Simulation summary

The reaction O-H* + O-Co(C5H5)* → (O)2Co* + CpH (later ligand exchange; following O-H* + CoCp2 → O-Co(C5H5)* + CpH; the grafted Co is bonded to one O and two OH of the surface) on α-Al2O3(0001), hydroxylated, 15.3 bridging OH groups/nm² (1.37 nm² cell) was studied in rev-vdW-DF2//r2SCAN+rVV10 (remark: r2SCAN+rVV10 missed its lab check on barriers; a spin crossing wasn't calculated; the path ends above the lowest product, and the step's own rise may be far lower; the reference surface isn't in its lowest form; the surface rearranged as it relaxed), where its overall reaction barrier, maximum energy rise from any state to a subsequent state, including product desorption equals 2.59 eV.